First-principles data

Calculations on a Si atom (in Cl3Si; bonded to 3 Cl, and to O of the surface) of reacted SiCl4 (split into Cl3Si (on O) and Cl (on Hf)) on amorphous HfO₂ with 6.7 OH groups/nm² (adsorption density 0.84 nm⁻²) with HSE06 ΔSCF on r2SCAN+rVV10 geometries (remark: its lab check passed, but had no case like this; one small patch, and a learned potential made the glass; other products may be lower) yield a Si 2p3/2 core-level binding energy (CLBE, from the surface's pre-adsorption vacuum level, aligned to one measured peak) of 108.12 eV. With r2SCAN ΔSCF on r2SCAN+rVV10 geometries, we obtain for a surface Si atom (bonded to 3 Si, and to C of the adsorbate; 1.9 Å below the adsorbate-free surface's top heavy atom) beside reacted AlMe3 (split into C2H6AlCl (with Cl from the slab, with no bond to the surface) and CH3 (on Si)) on Cl-terminated Si(100)-(2×1) (one Cl per dimer atom) (adsorption density 0.85 nm⁻²) (remark: its lab check passed, but had no case like this; other products may be lower) a Si 2p3/2 core-level binding energy (CLBE, from the surface's pre-adsorption vacuum level, aligned to one measured peak) of 105.13 eV, a ΔBE(Si 2p3/2) vs. the substrate peak of 0.21 eV, an initial-state term of ΔEB(Si 2p3/2) relative to the substrate line of -0.01 eV and a final-state relaxation term in BE(Si 2p3/2) − BE(substrate Si 2p3/2) of 0.22 eV. Calculations on a Si atom (bonded to 3 Cl and Si) of intact adsorbed Si2Cl6 on amorphous Si₃N₄ slab terminated by NH₂ (4.3 nm⁻²) and NH (4.3 nm⁻²) (adsorption density 0.86 nm⁻²) with PBEsol ΔSCF on r2SCAN+rVV10 geometries (remark: its lab check passed, but had no case like this; one small patch, and a learned potential made the glass; the surface is metastable, as it has a lower form) yield a Si 2p3/2 core-level binding energy (CLBE, from the surface's pre-adsorption vacuum level, aligned to one measured peak) of 106.49 eV and a ΔBE(Si 2p3/2) vs. the substrate peak of 1.38 eV. Calculations on a surface Si atom (bonded to O and 2 C, and to O of the adsorbate; 1.5 Å below the adsorbate-free surface's top heavy atom) beside reacted atomic O (turned into CH3O (with CH3 from the slab, on Si)) on silylated SiO₂ (α-cristobalite, (101) face) with 2.4 –OSi(CH₃)₃ and 2.4 residual OH per nm² (adsorption density 0.61 nm⁻²) with HSE06 ΔSCF on r2SCAN+rVV10 geometries (remark: its lab check passed, but had no case like this; one of several forms of this termination; other products may be lower) yield a Si 2p3/2 core-level binding energy (CLBE, from the surface's pre-adsorption vacuum level, aligned to one measured peak) of 106.67 eV and a ΔBE(Si 2p3/2) vs. the substrate peak of -1.20 eV. With RPBE ΔSCF on r2SCAN+rVV10 geometries, we obtain for a Si atom (in C2H6FSi; bonded to F and 2 C, and to Ru of the surface) of reacted SiMe3F (split into C2H6FSi (on Ru) and CH3 (on Ru)) on clean Ru(0001) (adsorption density 0.99 nm⁻²) (remark: its lab check passed, but had no case like this; other products may be lower) a Si 2p3/2 core-level binding energy relative to EF (calibrated against one experimental peak) of 100.42 eV. Calculations on a surface Si atom (bonded to 3 Co and 2 Si, and to N and Sn of the adsorbate; 0.1 Å above the adsorbate-free surface's top heavy atom) beside intact adsorbed Sn(NMe2)4 on bare CoSi2(111), ending in a Si-Co-Si trilayer (coverage 0.91 per nm²) with RPBE ΔSCF on r2SCAN+rVV10 geometries (remark: its lab check passed, but had no case like this; partly dissociated, with a bond stretched by over 18%; at best metastable, as a reacted form is lower) yield a Si 2p3/2 core-level binding energy relative to EF (calibrated against one experimental peak) of 99.60 eV and a ΔBE(Si 2p3/2) vs. the substrate peak of 0.10 eV. Calculations on a Si atom (in Cl4Si2; bonded to 2 Cl and Si, and to O of the surface; one of 2 alike) of reacted Si2Cl6 (split into Cl4Si2 (on O and Zr) and 2 × Cl (on Zr)) on bare monoclinic ZrO2(-111) (coverage 0.75 per nm²) with r2SCAN ΔSCF on r2SCAN+rVV10 geometries (remark: its lab check passed, but had no case like this; other products may be lower) yield a Si 2p3/2 core-level binding energy (CLBE, from the surface's pre-adsorption vacuum level, aligned to one measured peak) of 107.80 eV. Calculations on a Si atom (bonded to H and 3 C) of intact adsorbed SiHMe3 on bare amorphous InGaZnO4 (coverage 0.86 per nm²) with PBEsol ΔSCF on r2SCAN+rVV10 geometries (remark: its lab check passed, but had no case like this; one small patch, and a learned potential made the glass; at best metastable, as a reacted form is lower) yield a Si 2p3/2 core-level binding energy (CLBE, from the surface's pre-adsorption vacuum level, aligned to one measured peak) of 106.52 eV. With r2SCAN ΔSCF on r2SCAN+rVV10 geometries, we obtain for a Si atom (bonded to O and 3 Ir of the surface) of reacted SiH3 (split into Si (on Ir and O), OH (with O from the slab, with no bond to the surface) and 2 × H (on Ir)) on O-covered Ir(111) (0.25 ML, fcc sites, 2×2) (adsorption density 0.98 nm⁻²) (remark: its lab check passed, but had no case like this; other products may be lower) a Si 2p3/2 core-level binding energy relative to EF (calibrated against one experimental peak) of 100.43 eV. Calculations on a surface Si atom (bonded to 2 Si and 3 Ti, and to F of the adsorbate; 0.1 Å below the adsorbate-free surface's top heavy atom) beside reacted WF6 (split into F4W (on Si and Ti), F (on Si and Ti) and F (on Ti)) on clean C54-TiSi₂(001) (adsorption density 0.64 nm⁻²) with PBEsol ΔSCF on r2SCAN+rVV10 geometries (remark: its lab check passed, but had no case like this; the thin slab distorts; the surface is metastable, as it has a lower form; other products may be lower) yield a Si 2p3/2 core-level binding energy relative to EF (calibrated against one experimental peak) of 100.26 eV and a ΔBE(Si 2p3/2) vs. the substrate peak of 1.11 eV. Calculations on a Si atom (bonded to 3 Cl, and to N of the surface) of intact adsorbed Si2Cl6 on bare, unpassivated (100) TiN (adsorption density 0.86 nm⁻²) with r2SCAN ΔSCF on r2SCAN+rVV10 geometries (remark: its lab check passed, but had no case like this; partly dissociated, with a bond stretched by over 18%) yield a Si 2p3/2 core-level binding energy relative to EF (calibrated against one experimental peak) of 100.87 eV. Calculations on a Si atom (in C3H9Si; bonded to 3 C, and to O of the surface) of the adsorbed product of the step O-H* + SiMe3(NMe2) → O-SiMe3* + HNMe2 on hydroxylated rutile SnO2(110), with 4.7 terminal OH and 4.7 bridging OH per nm² (coverage 0.78 per nm²) with HSE06 ΔSCF on r2SCAN+rVV10 geometries (remark: its lab check passed, but had no case like this; the product may have lower forms) yield a Si 2p3/2 core-level binding energy (CLBE, from the surface's pre-adsorption vacuum level, aligned to one measured peak) of 105.53 eV.